Simulation summary

Formula	Theory	Remark	Result
W on S's site beside a vacancy of S in the same plane in free-standing monolayer 2H-WS2	HSE06	not checked against measurements	formation energy when neutral (from bcc W and α-S) 9.13 eV; formation energy when neutral (W-rich) 6.39 eV; formation energy when neutral (S-rich) 11.88 eV
vanadium on Mo's site in free-standing monolayer MoS2 (2H) under 2% biaxial compression	HSE06	a hybrid suits the metal reservoir poorly; a lower bound, as the guest's own compounds aren't counted; not checked against measurements	formation energy when neutral (Mo-rich, with V from bcc V) 0.29 eV; formation energy when neutral (S-rich, with V from bcc V) -2.59 eV
In on Se's site in free-standing monolayer 2H-WSe2	HSE06	not checked against measurements	formation energy when neutral (from solid In and solid Se) 3.29 eV
Br-for-Te substitution in a freestanding 2H-phase MoTe2 monolayer	rev-vdW-DF2	a carrier spreads over the cell; not checked against measurements	formation energy when neutral (from solid Br and solid Te) 0.73 eV